First-principles data

- Rb2Pt3S4 (space group Fmmm): optPBE-vdW (remark: doubtful: it includes the strain energy of another functional's geometry) ΔEf -0.8 eV atom⁻¹
- Ti2IrRh5 (space group I4/mmm): optPBE-vdW ΔEf -0.7 eV atom⁻¹
- Fr2CoF6 (space group Fm-3m): r2SCAN ΔEf -2.5 eV atom⁻¹
- NbRu4CuAl4 (space group Amm2): PBEsol ΔEf -0.6 eV atom⁻¹
- Hf8Co4SnSb3 (space group Cm): HSE06 (remark: doubtful: it includes the strain energy of another functional's geometry) ΔEf -0.4 eV atom⁻¹
- Pt4Ag (space group I4/m): vdW-DF3-opt2 (remark: doubtful: it includes the strain energy of another functional's geometry) ΔEf 0.0 eV atom⁻¹
- Ni2Se3 (space group R-3c): HSE06 (remark: doubtful: it includes the strain energy of another functional's geometry) ΔEf -0.3 eV atom⁻¹
- Ir2CoAl4 (space group R-3m): r2SCAN ΔEf -0.8 eV atom⁻¹
- Y2AlCo3 (space group R-3m): MACE-MPA-0 (machine-learned potential) ΔEf -0.3 eV atom⁻¹
- Pd5Sn (space group C2/m): PBEsol ΔEf -0.4 eV atom⁻¹
- ordered ZnSe0.25Te0.75 (space group Cm): LDA (remark: doubtful: it includes the strain energy of another functional's geometry) ΔEf -0.4 eV atom⁻¹
- LaAu2In (space group P63/mmc): PBEsol ΔEf -0.7 eV atom⁻¹
- HfZrVTe6 (space group R3): rVV10 ΔEf -0.6 eV atom⁻¹
- La3BiIn4O12 (space group Pm): r2SCAN-L (remark: doubtful: it includes the strain energy of another functional's geometry) ΔEf -2.4 eV atom⁻¹
- GaAlTe3 (space group Cc): PBEsol+D3(BJ) (remark: doubtful: it includes the strain energy of another functional's geometry) ΔEf -0.2 eV atom⁻¹
- Rb2PBr5 (space group I4mm): mBEEF (remark: doubtful: it includes the strain energy of another functional's geometry) ΔEf -1.2 eV atom⁻¹